## rhombohedral Fe4CoAl2 (space group R-3m, #166), (0001) slab, film thickness 5.8 Å
PBEsol+SOC results
calculated bandgap: 0.00 eV

## monoclinic VMoS2TeSe (space group Pm, #6)
HSE06+D3(BJ) results
calculated bandgap: 0.00 eV

## RuPt5 (space group P4/mmm), (101) surface, 8.0 Å film
HSE06 results
calculated bandgap: 0.00 eV

## monoclinic Au8Ag2InGa (space group C2/m, #12)
HISS results
calculated bandgap: 0.00 eV